First-principles data

SCAN gives MoS4Ta (space group #6) a density of states within about 0.2 eV of the Fermi energy of 0.402 states/eV per atom. DFT (PBE) gives GaSn (space group #119) a density of states within about 0.2 eV of the Fermi energy of 0.528 states/eV per atom and a Fermi velocity averaged over the Fermi surface of 11.01 10⁵ m/s. DFT (PBE) gives a sheet of ScNbS4 (space group P2/m) (2 layers) a density of states within about 0.2 eV of the Fermi energy of 0.107 states/eV per atom. AM05 predicts that WC-type niobium mononitride has a density of states within about 0.2 eV of the Fermi energy of 0.120 states/eV per atom. DFT (r2SCAN) predicts that the (100) surface of Hf3ZrN4 (space group Imm2) (4.7 Å film) has a density of states within about 0.2 eV of the Fermi energy of 0.606 states/eV per atom. DFT (LDA) gives Se6Sn2Ti (space group #12) a density of states within about 0.2 eV of the Fermi energy of 0.292 states/eV per atom. r2SCAN+rVV10 gives the (001) face of bcc potassium metal (15.6-Å-thick slab) (remark: doubtful: the k-mesh, or the interpolation on it, may be too coarse) a density of states within about 0.2 eV of the Fermi energy of 0.909 states/eV per atom. PBE+D3(BJ) predicts that Pt2Se6Sn (space group #12) (remark: doubtful) has a density of states within about 0.2 eV of the Fermi energy of 0.128 states/eV per atom. optB86b-vdW predicts that SrCuO2 (space group Cmcm) has a density of states within about 0.2 eV of the Fermi energy of 0.177 states/eV per atom. revPBE predicts that the (100) face of orthorhombic nickel monogermanide (5.4-Å-thick slab) has a density of states within about 0.2 eV of the Fermi energy of 0.674 states/eV per atom. DFT (r2SCAN) predicts that Mo2Nb2W (space group #12) has a density of states within about 0.2 eV of the Fermi energy of 0.501 states/eV per atom. DFT (r2SCAN) predicts that the (001) face of Bi2In2Ni3 (space group #12) (5.1-Å-thick slab) has a density of states within about 0.2 eV of the Fermi energy of 0.711 states/eV per atom. DFT (r2SCAN) predicts that the (11-20) face of CCrMoN (space group #156) (8.4-Å-thick slab) (remark: doubtful) has a density of states within about 0.2 eV of the Fermi energy of 0.506 states/eV per atom. r2SCAN+rVV10 gives the (001) face of orthorhombic SnTi3 (4.7-Å-thick slab) a density of states within about 0.2 eV of the Fermi energy of 1.774 states/eV per atom. DFT (PBEsol) gives the (100) face of HfW (space group #65) (10.0-Å-thick slab) a density of states within about 0.2 eV of the Fermi energy of 1.369 states/eV per atom. DFT (LDA) gives a sheet of ZrTe2 (space group P-3m1) (3 layers) a density of states within about 0.2 eV of the Fermi energy of 0.325 states/eV per atom.